| Crystal | Space group | Theory | Result |
|---|---|---|---|
| Ag2CdGeTe2Se2 | C2 | HSE06 hybrid DFT | computed band gap Eg 0.80 eV |
| MgNiO3 | P63/mmc | r2SCAN+U | computed band gap Eg 1.49 eV |
| L12 Pt3Ag(111) | - | r2SCAN+rVV10 | surface formation energy 1.82 J/m² |
| Mn5Co3 | Cmmm | r2SCAN meta-GGA | atomic volume 12.2 A^3/atom |